DD-RSH-CAM run on antimony selenobromide in P3m1, #156 finished: computed bandgap energy = 1.48 eV; vs experimental value: SbSeBr (SbSI type, Pnma): band gap = 1.84 eV
DFT (r2SCAN) run on In1 Li2 Ni1 in F-43m, #216 finished: computed bandgap energy = 0.00 eV